First-principles data

formula  theory  remark  result
O-doped Mo Σ5(310) GB (interstitial site 3)  LDA (VASP, on a learned potential's structure, mesh ang: 32)  -  energy of segregation per defect -2.24 eV; grain-boundary energy γ$_{GB}$ -0.53 J m⁻²
gallium impurity occupying germanium site 3 in plane 3, surrounded by 2 Ge and 2 Si, at an amorphous Ti$_{0.50}$(Si,Ge)0.50 contact on Si$_{0.5}$Ge$_{0.5}$ (sample 10)  r2SCAN (VASP, relaxed)  -  segregation energy with respect to a bulk site -0.37 eV; change in electron barrier height (ΔΦ$_B$,n) 0.350 eV; added volume ΔV from the dopant -3.86 Å³
Se for Si in plane 1 (site 2, with 2 Ti and 3 Si as neighbours) at a contact of amorphous Ti0.50Si0.50 on Si, sample 13  HSE06 + SOC  -  segregation energy with respect to a bulk site -1.52 eV; change in electron barrier height (ΔΦ$_B$,n) -0.170 eV
oxygen on the (110) face of vanadium after a 100-langmuir dose of O$_2$ at 350 K  PET-MAD (a learned potential)  -  differential adsorption energy of atomic oxygen at the coverage reached -3.83 eV; adsorption energy averaged over all adsorbed O atoms -5.51 eV
oxygen on a monolayer of Re on Pd(111) at -2% strain  the mean of r2SCAN and BEEF-vdW  -  O adsorption energy at 1/4 ML coverage -3.43 eV; O adsorption energy (θ = 1/4 → 1/2 ML) -3.25 eV; energy of adsorption of additional oxygen from 1/2 up to 1 monolayer coverage -2.94 eV; energy to exchange the top two layers with adsorbed oxygen 0.64 eV per atom
atom of sulfur inserted among 4 Ti, 2 Ge and 1 Si neighbours in a void of the amorphous Ti$_{0.62}$(Si,Ge)0.38 contact film on Si$_{0.5}$Ge$_{0.5}$ (sample no. 4, site no. 1)  HSE06 + SOC  -  segregation energy with respect to a bulk site -2.78 eV; change in electron barrier height (ΔΦ$_B$,n) 0.059 eV
oxygen on the (0001) face of scandium subjected to +3% strain  RPA (GPAW)  -  O adsorption energy at 1/4 ML coverage -6.70 eV; O adsorption energy (θ = 1/4 → 1/2 ML) -6.69 eV
O$_2$ on an Ir(111)-supported Rh monolayer with no preadsorbed species  HSE06 (VASP, layers: 4)  may be unconverged  surface work function φ prior to O$_2$ adsorption 5.01 eV
Σ5 (210) CSL boundary in Cu with S-for-Cu substitution at the large-volume site  r2SCAN (our DFT code, on a learned potential's structure)  -  RA 0.865 fΩ m²
sample 4 of silicon contacted by amorphous Ti$_{0.50}$Si$_{0.50}$ with the Si atom at site 3 of plane 2 (adjacent to 1 Ti and 4 Si) replaced by C  HSE06 + SOC  -  segregation energy with respect to a bulk site 0.14 eV; change in electron barrier height (ΔΦ$_B$,n) 0.04 eV
B substituting for Si in plane 4 (site 4, 4 Si neighbors) at the a-Ti$_{0.50}$Si$_{0.50}$/Si interface, sample 14  r2SCAN (VASP, relaxed, k points: 4)  -  segregation energy with respect to a bulk site -0.54 eV; change in electron barrier height (ΔΦ$_B$,n) 0.499 eV; added volume ΔV from the dopant -9.67 Å³
wide sample 9 of the Si/amorphous Ti$_{0.50}$Si$_{0.50}$ junction with Si replaced by Sb at site 1 of the film (coordination shell of 2 Ti and 2 Si)  HSE06 + SOC  -  segregation energy with respect to a bulk site -1.23 eV; change in electron barrier height (ΔΦ$_B$,n) -0.053 eV
As in a void on the film side of the a-Ti$_{0.50}$Si$_{0.50}$/Si interface (sample 6, site 3, coordinated by 2 Ti and 6 Si)  HSE06 + SOC  -  segregation energy with respect to a bulk site 0.31 eV; change in electron barrier height (ΔΦ$_B$,n) 0.084 eV
a Σ19(116) grain boundary in Mo  LDA (CP2K, unrelaxed, basis: double-ζ polarised, mesh ang: 28, transmission mesh ang: 130)  -  RA 0.848 fΩ m²
C migrating along Ge-O-Si⁴⁺ (Ge substituting for Si⁴⁺) in amorphous SiO$_2$ (model A, across 31, Si-O-Si bond angle 142°)  HSE06 (CP2K, on relaxed structures, arrangements: 3)  -  energy of formation relative to the atom in the silicon crystal 3.78 eV
Sb diffusing along the O-Si(IV)-O linkage in vitreous SiO$_2$ (model A, around site 53, Si-O-Si bridging angles 132° and 145°)  HSE06  -  energy of formation relative to the atom in the silicon crystal 1.93 eV; energy difference for the hop (final minus initial) 0.840 eV; activation energy for migration 1.27 eV